{"compound": "C10H22Cl4N2Pd", "space_group": "P21/c", "method": "r2SCAN+rVV10 shifted to the HSE06 gap", "direct-transition absorption onset at α = 1 × 10⁴ cm⁻¹ [eV]": 3.63, "computed offset of the absorption onset above the band gap [eV]": 0.05, "direct-transition absorption onset at α = 10 × 10⁴ cm⁻¹ [eV]": 3.70, "589 nm absorption coefficient due to k-conserving transitions [per μm]": 0.00, "ideal solar conversion efficiency of a 0.5 micron thick PV cell without phonon-assisted absorption [%]": 0.8}